Simulation summary

Y4GaPTe2 (space group P2/m) by r2SCAN+rVV10 -> average Bader volume per Y atom 16.6 Å^3, average Bader volume per Ga atom 34.6 Å^3, average Bader volume per P atom 32.6 Å^3, average Bader volume per Te atom 39.8 Å^3